t-phase (P42/nmc) Hf0.5Zr0.5O2 with La and Sc dopants on 6.25% and 6.25% of the cation sites and compensating vacancies on 3.12% of the O sublattice (zero stress, one Hf14Zr14La2Sc2O62 special quasirandom structure (SQS)) was studied in DFT-PBEsol (remark: not checked against measurements; the tetragonal cell is distorted, and is tetragonal only on average), where its mean optical permittivity equals 5.28.

Within DFT-PBEsol, oxygen-deficient, aluminum-doped HfO2 in the tetragonal P42/nmc structure (compensating vacancies on 1.56% of O sites, dopants on 6.25% of cation sites and filling one by one the adjacent cation layers stacked along b of the polar cell) (Hf30Al2O63 supercell, zero stress) (remark: not checked against measurements; the tetragonal cell is distorted, and is tetragonal only on average; the cell is held, and may deform if free) is found to have a mean optical permittivity of 5.03.

Within r²SCAN+rVV10, tetragonal-phase Hf0.5Zr0.5O2 with space group P42/nmc (film constrained in plane to the (111) net of the polar phase, biaxially strained by +1%, own lowest-energy orientation, alloy modeled by one Hf16Zr16O64 SQS) (remark: not checked against measurements) is found to have a mean optical permittivity of 4.92.

Within DFT-r2SCAN, tetragonal (P42/nmc) HfO2 with Al on 6.25% of the cation sites, Ce on 3.12% of the cation sites and compensating vacancies on 1.56% of the O sites (stress-free, one quasi-random Hf29Al2CeO63 cell) (remark: not checked against measurements; the tetragonal cell is distorted, and is tetragonal only on average) is found to have a mean optical permittivity of 4.66.

Within DFT-HSE06, monoclinic (P21/c) ZrO2 with Gd on 6.25% and Ge on 3.12% of cation sites and compensating vacancies on 1.56% of O sites (zero stress, one Zr29Gd2GeO63 special quasirandom structure (SQS)) (remark: not checked against measurements) is found to have a mean optical permittivity of 4.41.

Within DFT-HSE06, orthorhombic Pca2_1 ZrO2 with Al and Sc on 3.12% and 3.12% of the cation sites and compensating V_O on 1.56% of the O sites (zero stress, one Zr30AlScO63 special quasirandom structure (SQS)) (remark: not checked against measurements) is found to have a mean optical permittivity of 4.61.

Within r²SCAN+rVV10, the polar Pca2₁ phase of HfO2 with 6.25 cat.% Gd and compensating vacancies on 1.56% of O sites (zero stress, one Hf30Gd2O63 special quasirandom structure (SQS)) (remark: not checked against measurements) is found to have a mean optical permittivity of 4.69.

polar orthorhombic (Pca21) ZrO2 with La on 12.5% of the cation sites, Si on 6.25% of the cation sites and compensating vacancies on 3.12% of the O sites (stress-free, one quasi-random Zr26La4Si2O62 cell) was studied in DFT (LDA) (remark: not checked against measurements; the polar phase is strongly distorted), where its mean optical permittivity equals 5.18.

tetragonal (P42/nmc) ZrO2 with Se on 6.25% of the anion sites (Zr32O60Se4 supercell, zero stress) was studied in DFT-r2SCAN (remark: not checked against measurements; the tetragonal cell is distorted, and is tetragonal only on average; the cell is held, and may deform if free), where its mean optical permittivity equals 5.54.

Within DFT-PBEsol, t-phase (P42/nmc) ZrO2 with Gd and Ti dopants on 6.25% and 3.12% of the cation sites and compensating vacancies on 1.56% of the O sublattice (zero stress, one Zr29Gd2TiO63 special quasirandom structure (SQS)) (remark: not checked against measurements) is found to have a mean optical permittivity of 5.54.

Within DFT-HSE06, lanthanum- and fluorine-doped tetragonal Hf0.5Zr0.5O2 (space group P42/nmc) with La on 3.12% of the cation sites and F on 1.56% of the anion sites (zero stress, one Zr16Hf15LaO63F special quasirandom structure (SQS)) (remark: not checked against measurements; the tetragonal cell is distorted, and is tetragonal only on average) is found to have a mean optical permittivity of 4.50.

HfO2 with the monoclinic P21/c structure and 37.5% cationic substitution by Ti (zero stress, one Hf20Ti12O64 special quasirandom structure (SQS)) was studied in DFT (LDA) (remark: not checked against measurements), where its mean optical permittivity equals 5.89.